Simulation summary

DFT (r2SCAN) gives HfN2W in P-6m2, #187 (-1.5% uniaxial deformation along [1-100]) a mean strain normal to the load axis of 0.509 %.
DFT-PBEsol predicts that MgO2Zn in R-3m, #166 (-2% uniaxial deformation along [0001]) has a mean strain normal to the load axis of 0.495 %.
DFT-PBEsol gives silver thioarsenite in R3c, #161 (+3% uniaxial deformation along [0001]) a mean strain normal to the load axis of -1.106 %.
DFT-PBE predicts that BiFe3GaMn3 in P-6m2, #187 (-2% uniaxial deformation along [0001]) has a mean strain normal to the load axis of 0.589 %.